Simulation summary

Task: estimate the r²SCAN result for a neutral Mg vacancy in MgZn3STe3 (space group Amm2) (32-atom cell).
Answer: mean outward shift of the defect site's first shell of neighbours -0.306 Å and largest shift of a host atom 0.342 Å

Q: What does r²SCAN give for a neutral zirconium antisite on the gallium site (Zr_Ga) in Ga2 Pt1 Zr2 (space group P4/mbm, tetragonal) (30 atoms/cell)?
A: The mean outward shift of the defect site's first shell of neighbours is 0.067 Å and the largest shift of a host atom is 0.260 Å.